Calculated properties

- diamond-cubic Ge in Fd-3m, C on Ge's site next to S on Ge's site, at the measured lattice, charge +1, spin 1/2, about C3v symmetry, nucleus: Ge with 4 Ge at 2.44 to 2.50 Å, 3.9 Å from the atom with the most spin, mean of 6 alike: HSE (remark: the isotropic part lacks core polarization) isotropic hyperfine coupling A<sub>iso</sub> of the ⁷³Ge nucleus -4.41 MHz, ⁷³Ge axial hyperfine parameter b (defined by A∥ = a + 2b) -0.46 MHz
- rutile germanium dioxide in P4<sub>2</sub>/mnm, substitutional Tc impurity at the Ge site, charge +2, spin 1/2, about D2h symmetry, nucleus: Ge with 6 O at 1.84 to 1.92 Å, 2.96 Å from the atom with the most spin, mean of 2 alike: PBEsol on HSE06 geometries (remark: the isotropic part lacks core polarization) isotropic hyperfine coupling A<sub>iso</sub> of the ⁷³Ge nucleus -44.1 MHz, ⁷³Ge axial hyperfine parameter b (defined by A∥ = a + 2b) -1.39 MHz
- wurtzite AlN in P63mc, Ge on Al's site next to interstitial N, charge +1, spin 1/2, about Cs symmetry, nucleus: Ge with 4 N at 1.83 to 1.86 Å, part of the defect, 1.83 Å from the atom with the most spin: PBEsol on HSE06 geometries (remark: the isotropic part lacks core polarization) isotropic hyperfine coupling A<sub>iso</sub> of the ⁷³Ge nucleus 11.3 MHz, ⁷³Ge axial hyperfine parameter b (defined by A∥ = a + 2b) 0.39 MHz